We ran transition-state theory on rev-vdW-DF2//r2SCAN+rVV10 on bis(cyclopentadienyl)cobalt adsorbed on a full inhibitor layer of acetic acid (bound by AcOH + OH* → C2H3O2* + H2O; 0.7 per nm²) on SiOCH, modeled as methylated amorphous SiO2 with 2.8 Si-CH3 and 1.4 OH per nm² (1.45 nm² surface unit cell, gas-phase pressure of 10 Pa) (remark: not checked against measurements; one patch of a glass that a learned potential made; the slab may have a lower form; with estimated vibrations) and found that its log10 of the equilibrium fractional coverage by the intact molecule at 250 °C, ignoring reactions is -7.8. When pivalic acid adsorbed on amorphous Si3N4 with 4.3 NH2 and 4.3 NH per 100 Å² of surface (1.16 nm² surface unit cell, gas-phase pressure of 10 Pa) is calculated with transition-state theory on r2SCAN+rVV10 (remark: not checked against measurements; one patch of a glass that a learned potential made; the slab has a lower form), the log10 of the equilibrium fractional coverage by the intact molecule at 250 °C, ignoring reactions is -3.8. We ran transition-state theory on r2SCAN+rVV10 on tris(dimethylamino)silane adsorbed on a full inhibitor layer of aniline (bound by aniline → C6H6N* + ½ H2; 2.0 per nm²), less one molecule per cell, on clean (110) facet of W (1.48 nm² surface unit cell, gas-phase pressure of 10 Pa) (remark: not checked against measurements; with estimated vibrations) and found that its log10 of the equilibrium fractional coverage by the intact molecule at 250 °C, ignoring reactions is -0.4. When HfI4 adsorbed on a full inhibitor layer of butylphosphonic acid (bound by BuPO3H2 → PC4H10O3* + ½ H2; 5.7 per nm²) on clean (0001) facet of Ru (1.57 nm² surface unit cell, gas-phase pressure of 10 Pa) is calculated with transition-state theory on optB88-vdW//r2SCAN+rVV10 (remark: not checked against measurements; the reference layer relaxed to a lower form; with estimated vibrations), the log10 of the equilibrium fractional coverage by the intact molecule at 250 °C, ignoring reactions is -7.0. When trimethoxy(propyl)silane adsorbed on TiN(111), with a full layer of O in the places of the next N, and H on one O in three (0.93 nm² cell, gas at 10 Pa) is calculated with transition-state theory on rev-vdW-DF2//r2SCAN+rVV10 (remark: not checked against measurements; includes a surface proton's move), the log10 of the equilibrium fractional coverage by the intact molecule at 250 °C, ignoring reactions is -4.8. When bis(acetylacetonato)dioxomolybdenum adsorbed on a full inhibitor layer of butanethiol (bound by BuSH → C4H9S* + ½ H2; 5.9 per nm²), less one molecule per cell, on clean (110) facet of Mo (1.54 nm² surface unit cell, gas-phase pressure of 10 Pa) is calculated with transition-state theory on optB88-vdW//r2SCAN+rVV10 (remark: not checked against measurements; with estimated vibrations), the log10 of the equilibrium fractional coverage by the intact molecule at 250 °C, ignoring reactions is -6.0. When tricarbonyl(trimethylenemethane)ruthenium adsorbed on a full inhibitor layer of ethanethiol (bound by EtSH → C2H5S* + ½ H2; 6.1 per nm²) on bare Cu(111) (1.48 nm² cell, gas at 10 Pa) is calculated with transition-state theory on rev-vdW-DF2//r2SCAN+rVV10 (remark: not checked against measurements; with estimated vibrations), the log10 of the equilibrium fractional coverage by the intact molecule at 250 °C, ignoring reactions is -12.0. When tetrakis(dimethylamido)molybdenum adsorbed on a full inhibitor layer of (dimethylamino)trimethylsilane (bound by SiMe3(NMe2) + H* → SiC3H9* + C2H7N; 2.7 per nm²) on amorphous Al2O3 surface with an OH density of 7.2 nm⁻² (1.11 nm² surface unit cell, gas-phase pressure of 10 Pa) is calculated with transition-state theory on rev-vdW-DF2//r2SCAN+rVV10 (remark: not checked against measurements; one patch of a glass that a learned potential made; the slab has a lower form; with estimated vibrations), the log10 of the equilibrium fractional coverage by the intact molecule at 250 °C, ignoring reactions is -9.8. We ran transition-state theory on optB88-vdW//r2SCAN+rVV10 on dicarbonyl(cyclopentadienyl)(ethyl)ruthenium adsorbed on Cu2O(100) with 5.6 bridging OH/nm² (model of native copper oxide) (1.43 nm² surface unit cell, gas-phase pressure of 10 Pa) (remark: not checked against measurements) and found that its log10 of the equilibrium fractional coverage by the intact molecule at 250 °C, ignoring reactions is -6.4. We ran transition-state theory on rev-vdW-DF2//r2SCAN+rVV10 on MoO2Cl2 adsorbed on a full inhibitor layer of 3-hexyne (bound by hexyne + H* → C6H11*; 2.7 per nm²) on amorphous TiO2 surface with an OH density of 4.1 nm⁻² (1.46 nm² surface unit cell, gas-phase pressure of 10 Pa) (remark: not checked against measurements; one patch of a glass that a learned potential made; with estimated vibrations) and found that its log10 of the equilibrium fractional coverage by the intact molecule at 400 °C, ignoring reactions is -9.3.